Simulation summary

TiGeO4 (space group Pmn21) was studied in PBE+U, where its hole conductivity effective mass (directional harmonic mean) equals 1.651 m0.

Within GW (G0W0@PBEsol), SnSi5C6 (space group R3) (-2.25% uniaxial strain along [1-100]) is found to have a calculated band gap Eg of 2.93 eV.

Within HSEsol, CaMn2O5Sr (space group Pmmm, No. 47) is found to have a calculated band gap Eg of 0.00 eV.

Zr3N4 (space group I-43d) was studied in GGA-PBEsol, where its lowest Γ-point phonon frequency excluding acoustic modes (imaginary reported as negative) equals 60.30 cm^-1, its direction-averaged optical dielectric constant equals 7.381, its orientationally averaged refractive index in the long-wavelength limit equals 2.717 and its optical birefringence (extraordinary minus ordinary) equals 0.000. Experimentally, Zr3N4 (phase not stated) has a refractive index of 3.2.

AsInNSc (space group P3m1, No. 156) was studied in PET-OMat-S (machine-learned potential), where its lowest Γ-point phonon frequency excluding acoustic modes (imaginary reported as negative) equals 76.49 cm^-1.

Within AM05, Al4As3Bi (space group P3m1, No. 156) is found to have a heat of formation of -0.21 eV atom⁻¹.

Within B3LYP, AsCaNaO4 (space group Pnma, No. 62) ((001) biaxial strain, ε = +1.5%) is found to have a calculated band gap Eg of 5.67 eV.

Within PET-OMAD-S (machine-learned potential), As5Mo3TaW (space group P3m1, No. 156) is found to have a single-crystal elastic constant C44 of 145.9 GPa.

AsBGaN (space group P-6m2, No. 187) (using the AlBNAs cell parameters) was studied in PBE+D3(BJ), where its average nearest-neighbor distance ⟨dNN⟩ equals 1.879 Å and its mean distance d_avg of the 3 nearest atoms from the Ga site equals 1.879 Å.

Within GGA-PBEsol, GeBi2Se2Te2 (space group R3m) is found to have a heat of formation of -0.05 eV atom⁻¹.

CaMgZr2P4 (space group P4/mmm) was studied in GGA-PBE, where its density of electronic states g(E) within roughly 0.2 eV on either side of the Fermi level equals 0.263 states/eV per atom, its G_VRH equals 55.75 GPa, its Hill-averaged Young's modulus equals 139.8 GPa, its single-crystal elastic constant C11 equals 209.2 GPa, its single-crystal elastic constant C12 equals 31.90 GPa and its single-crystal elastic constant C13 equals 36.55 GPa.

Within GGA-PBEsol, HfO6Pb2Ti (space group Pmm2, No. 25) (remark: doubtful) is found to have a mean distance d_avg of the 6 nearest atoms from the Hf site of 2.066 Å.